{"compound": "Hf (hafnium)", "space_group": "No. 194", "system": "V substituting for Hf at the I2 intrinsic stacking fault on (0001)", "method": "r2SCAN", "distance from V to its nearest atom (on the site nearest the fault plane) [Å]": 3.108, "distance from V to its nearest atom (far from the fault) [Å]": 3.019, "relaxation volume (far from the fault) [Å³]": -5.9}